r2SCAN+rVV10 predicts that the tetragonal P42/nmc phase of Hf₀.₅Zr₀.₅O₂ with Mg on 3.12% of the cation sublattice, 1.56% of O sites vacant for charge compensation and a further 1.56% vacant without compensation (fully relaxed Zr₁₆Hf₁₅MgO₆₂ supercell, one special quasi-random structure) (remark: this method missed its lab check; the cell is held, and may deform if free; linear only in small fields; functionals disagree widely; the atoms moved further after the cell was relaxed, which leaves some stress) has a mean static relative permittivity at constant strain of 94.6, a minimum principal value of the static relative permittivity tensor at fixed strain of 19.0, an intermediate principal value of the clamped static dielectric tensor of 59.1 and a largest principal static ε_r at constant strain of 205.7.
rev-vdW-DF2 gives SiH₂Cl₂ adsorbed on O-precovered (17.0 nm⁻²) Si-terminated Mo₃Si(110) (A = 1.35 nm²) (remark: this method missed its lab check on clean surfaces; the surface itself rearranges; the layer rearranges into a lower form than its reference; it may split as it lands; an adsorbed state may be short-lived; the search may have missed a lower arrangement of the layer; may include a further rebuilding of the surface; it binds differently on the clean surface) a coverage-induced change in adsorption energy from the clean surface (positive if weaker) of 1.14 eV.